Calculated properties

compound  symmetry  functional  result
Y₂SI  R3̄m  r2SCAN  magnetization M 0.00 μB per atom
AuCuNa₄  I422  r2SCAN  heat of formation -0.06 eV atom⁻¹